DFT results

With rVV10, we obtain for an ultrathin sheet of Mn₂SbPSe₆ in #146 (2 layers) an average DOS within approximately ±0.2 eV of the Fermi level of 0.377 states/eV per atom, a spin polarization ratio near the Fermi energy of 90.13 % and a maximum site-projected spin moment of 3.754 μ_B. Calculations on the (111) surface of AuCu3-type YSn3 in Pm-3m (8.0 Å film) with LDA (remark: doubtful) yield an average DOS within approximately ±0.2 eV of the Fermi level of 0.483 states/eV per atom. With optB88-vdW, we obtain for the (0001) surface of Rh3Si2 in P-3m1 (10.1 Å film) an average DOS within approximately ±0.2 eV of the Fermi level of 0.551 states/eV per atom. Calculations on the (11-20) facet of LiGeSi in #160 (7.7 Å film) with r²SCAN+D3(BJ)-ATM yield an average DOS within approximately ±0.2 eV of the Fermi level of 0.188 states/eV per atom.